Calculated properties

Na3PS2Se2 (space group P21)
functional: PBEsol
average electron effective mass: 0.55 m0

Mg4 S1 Se1 Te2 (space group Pm), at 0.5 GPa
functional: PBE
average electron effective mass: 0.22 m0

Ge1 Hf1 O8 Si2 (space group I-4m2)
functional: LDA
average electron effective mass: 0.36 m0

Ge2 Sb1 Sc1 Te5 (space group P3m1)
functional: rev-vdW-DF2
remark: doubtful
average electron effective mass: 0.26 m0

SnGe3Si2N8 (space group Pm), +1.5% biaxial strain in the (001) plane
functional: AM05
average electron effective mass: 0.32 m0

Nb1 O5 Ta1 (space group Pm), +2% uniaxial strain along [001], other dimensions held
functional: LDA
remark: doubtful
average electron effective mass: 0.70 m0

Ba2PbTi3O9 (space group P-3m1)
functional: LDA+U
average electron effective mass: 0.67 m0

Ge1 Se2 Sn1, nanosheet, +4% biaxial strain in its plane
functional: rev-vdW-DF2
average electron effective mass: 0.26 m0

Cd1 Cl4 Zn1, nanosheet
functional: PBE
average electron effective mass: 0.45 m0

Nb1 O4 Y1 (space group Cmmm)
functional: PBE
average electron effective mass: 0.89 m0

PbFe2ZrO6 (space group R3), +1% uniaxial strain along [0001]
functional: PBE
remark: doubtful: the k-points may have missed a band edge, or a crossing of bands
average electron effective mass: 7.89 m0

BN (space group P-6m2), -3% biaxial strain in the (0001) plane
functional: GFN1-xTB (tight binding)
remark: doubtful
average electron effective mass: 1.49 m0

Cd1 Ge2 O6 Zn1 (space group R3)
functional: PW91
average electron effective mass: 0.21 m0

GeSiO4 (space group C2), -0.5% uniaxial strain along [001]
functional: PBEsol
average electron effective mass: 0.63 m0

cubic RbPbI3 (space group Pm-3m), on the lattice of CsPbI3
functional: AM05
average electron effective mass: 0.17 m0

WMo3S8 (space group Pmm2)
functional: rev-vdW-DF2
remark: doubtful
average electron effective mass: 0.70 m0

Ge2 Hf1 Mg1 O5 (space group P3m1)
functional: r2SCAN+rVV10
average electron effective mass: 0.67 m0

zinc-blende AlN, on the lattice of GaN
functional: LDA
average electron effective mass: 0.37 m0

spinel Hf3N4
functional: WC
average electron effective mass: 0.25 m0

Hf2ZrO6 (space group P-3m1)
functional: PBEsol
average electron effective mass: 0.93 m0

Cu1 Ga1 S1 Te1 (space group I212121), -1.6% biaxial strain in the (010) plane
functional: PBE
remark: doubtful: the gap is so narrow that the bands may be inverted
average electron effective mass: 0.06 m0

ZrTi3O8 (space group Cmmm), -2.4% biaxial strain in the (010) plane
functional: PBE
remark: doubtful
average electron effective mass: 0.98 m0

monoclinic Bi2O3, -3% biaxial strain in the (010) plane
functional: r2SCAN
average electron effective mass: 0.53 m0

3R-MoS2, -0.5% biaxial strain in the (0001) plane
functional: r2SCAN
average electron effective mass: 0.59 m0
experiment: MoS2 (P63/mmc): electron mass = 0.85 m_e (approximate, electron-doped surface layer, density of order 1e13 cm-2, ARPES)